Computed values

Task: estimate the DFT (r2SCAN) result for Y4Ni2AlGe4 (space group #12).
Answer: plasma frequency 2.60 eV, rms Fermi velocity 3.96 ×10⁵ m/s, resistivity times mean free path 30.4 ×10⁻¹⁶ Ω m², lowest plasma frequency 2.23 eV, highest plasma frequency 2.86 eV and resistivity times mean free path along best axis 25.5 ×10⁻¹⁶ Ω m²

Task: estimate the DFT (r2SCAN) result for CaY (space group #166).
Answer: plasma frequency 2.42 eV, rms Fermi velocity 3.26 ×10⁵ m/s, resistivity times mean free path 29.3 ×10⁻¹⁶ Ω m², lowest plasma frequency 2.17 eV, highest plasma frequency 2.54 eV and resistivity times mean free path along best axis 27.1 ×10⁻¹⁶ Ω m²